Simulation summary

Task: estimate the GGA-PBEsol result for GaAl6BN8 (F-43m) (at 1.5 GPa) (remark: without LO-TO splitting).
Answer: highest phonon wavenumber at q = 0 (without LO–TO splitting) 777 cm-1

Task: estimate the r²SCAN result for CaIrTa (P4/nmm, tetragonal).
Answer: V/N 23.4 Å³ per atom